First-principles data

| formula | case | theory | length of the breaking O-H bond in the transition state [Å] | imaginary frequency of the transition state (magnitude, rigid slab) [1/cm] | net adsorbate charge at the transition state from Bader analysis [e] | zero-point vibrational energy correction to the forward reaction barrier [eV] |
|---|---|---|---|---|---|---|
| the reaction Hhfac* → hfac* + H* on Rh(211) | Hhfac: hexafluoroacetylacetone (enol), hfac: hexafluoroacetylacetonate | rev-vdW-DF2 | 1.45 | 975 | -0.88 | -0.22 |
| the reaction H2O* → OH* + H* on Mo(110) precovered with 2.7 CH2CHCH2 per nm² | 1.12 nm² cell | rev-vdW-DF2 | 1.30 | 1276 | -0.49 | -0.16 |